Computed values

NbAgAu3 [Cm]
functional: PET-OMat-S (machine-learned potential)
energy of formation: 0.0 eV/atom

La₃AuZn₂ [P4/mmm]
functional: HSE06
remark: without LO-TO splitting
top optical phonon: 118 cm-1

ordered Rb₀.₅Cs₀.₅ScSe₂ [P6̄m2]
functional: PBEsol
energy of formation: -1.6 eV/atom

AgNiGaAl [P4mm]
functional: MS0
energy of formation: -0.3 eV/atom

Hf₂Ta₂C₃ [I4/mmm]
functional: r2SCAN
phonon-limited resistivity at 300 K: 55 μΩ cm

In5P3As2 [Imm2]
functional: PET-OMAD-S (machine-learned potential)
volume: 26 Å³/atom

AuSb [Cmcm]
functional: PET-OMAD-S (machine-learned potential)
remark: doubtful: it relaxed to a cell whose proportions differ from the given one's by over 8%; without LO-TO splitting
top optical phonon: 165 cm-1

Sr₃W₂O₉ [R3̄m]
functional: SOGGA11
remark: doubtful: it includes the strain energy of another functional's geometry
energy of formation: -2.3 eV/atom

CeFeCoP₂ [I4̄m2]
functional: r2SCAN
density of states within about 0.4 eV of the Fermi level: 1.953 states/eV per atom
highest zone-centre vibration of the computed cell: 424.1 cm⁻¹

CsRbLiSb [P2₁/m]
functional: PBEsol
mean electron mass: 0.17 m_e

lanthanum sulfide (La₂S₃) [R3̄], at the lattice parameters of Lu₂S₃
functional: PBEsol
calculated band gap: 1.9 eV
experimental value: unstrained La2S3 (phase not stated): band gap = 2.77 eV

HfZrTiN₂ [R3m]
functional: r2SCAN
volume: 13 Å³/atom

Ag₂CdGeSe₂Te₂ [C2]
functional: PBEsol
remark: doubtful: the gap is so narrow that the bands may be crossed or inverted
calculated band gap: 0.1 eV

Co₂AlGe₂ [P3̄m1]
functional: HSEsol+SOC
density of states within about 0.2 eV of the Fermi level: 0.249 states/eV per atom

VNi₅ [C2/m]
functional: LDA
remark: doubtful: it includes the strain energy of another functional's geometry
energy of formation: -0.2 eV/atom

ordered ZnSe₀.₁₂₅Te₀.₈₇₅ [P4̄m2]
functional: Stillinger-Weber (force field)
remark: without LO-TO splitting
top optical phonon: 299 cm-1

2-MnP4 [P-1]
functional: HSE06
energy of formation: -0.2 eV/atom

ScBiS₃ [R3c], ε_[11̄00] = +0.8%, uniaxial
functional: r2SCAN
calculated band gap: 1.9 eV

hafnium digermanide (HfGe₂) [P6₂22], at the lattice parameters of TaGe₂
functional: r2SCAN-L
density of states within about 0.2 eV of the Fermi level: 0.347 states/eV per atom

Al₂BNP₂ [Cm]
functional: PBEsol
mean distance from the Al site to its first shell of neighbours: 1.953 Å

ordered Ba₂.₅Ca₀.₅GaO [I4/mmm]
functional: vdW-DF3-opt1
volume: 29 Å³/atom

Hf₄AlC₂Te [P6̄m2]
functional: LDA
remark: doubtful: it includes the strain energy of another functional's geometry
energy of formation: -0.8 eV/atom

β-tin [I4₁/amd], +1% strain along the [001] axis, no transverse cell relaxation
functional: r2SCAN
density of states within about 0.2 eV of the Fermi level: 0.448 states/eV per atom
mean Fermi velocity: 13.03 10⁵ m/s
energy relative to the unstrained cell: 0.559 meV/atom
uniaxial stress, positive in tension: 0.829 GPa

MgAl₂Te₄ [P4̄2m]
functional: r2SCAN
remark: doubtful
hole mass (harmonic mean over directions): 0.743 m_e

CsZnInBr₂Cl₄ [C2]
functional: r2SCAN
highest zone-centre vibration of the computed cell: 271.1 cm⁻¹
energy of mixing from CsZnInCl6 and CsZnInBr6 in the P312 structure: -1.929 meV/atom

SrPdAl₃ [I4mm]
functional: HISS
density of states within about 0.2 eV of the Fermi level: 0.331 states/eV per atom

rhombohedral BaTiO3 [R3m], +3% biaxial strain in the (10-10) plane
functional: PBEsol
lowest optical phonon at the zone centre (negative if imaginary): 141.7 cm⁻¹

Y₆In₃PN₂ [C2/m], at the lattice parameters of Sc₆In₃PN₂
functional: rev-vdW-DF2
density of states within about 0.4 eV of the Fermi level: 0.439 states/eV per atom

BaMgZn₂Al₂ [P3̄m1]
functional: WC
energy of formation: -0.2 eV/atom

BaPd₂Sn [R3̄m]
functional: HSE06
energy of formation: -0.8 eV/atom

ordered In₀.₅Al₀.₅Te [I4/mcm]
functional: PBEsol
shear modulus (Hill average): 18.63 GPa
Young's modulus (Hill average): 46.06 GPa
Poisson's ratio (Hill average): 0.236
longitudinal speed of sound in a polycrystal: 3.077 km/s
transverse speed of sound in a polycrystal: 1.808 km/s
elastic Debye temperature: 194.4 K

Hf₆Al₃CN₂ [C2/m]
functional: r2SCAN
lowest optical phonon at the zone centre (negative if imaginary): 105.3 cm⁻¹